DFT results

## Ti3CuS6 in R-3, no. 148
DFT (r2SCAN) results
lightness (L*): 66
color coordinate a*: -2
b*: 6
CIE 1976 a,b chroma: 7